Within HSE06 hybrid DFT, cubic Cs2LiY(BH4)6 (space group Fm-3) is found to have a calculated bandgap energy of 6.29 eV.